crystal	functional	remark	standard deviation of the (+1/-1) charge transition level over sites [eV]
fluorine substituting for oxygen in amorphous gallium zinc oxide with Ga:Zn = 5:1	DD-PBE0	a learned potential made the glass; not checked against measurements	0.25